According to HSE06 (relaxed in HSE06), N on O's site in amorphous InGaZnO4 (cooled at 3 K/ps) (remark: a learned potential made the glass; not checked against measurements, and a related check on crystals missed) has a standard deviation over sites of the reaction energy for filling the O vacancy from ½N2 (charge 0 when empty, -1 when filled, Fermi level at the CBM) of 0.51 eV and a standard deviation over sites of the reaction energy for filling the O vacancy from ½N2 (charge +2 when empty, -1 when filled, Fermi level at the CBM) of 1.09 eV.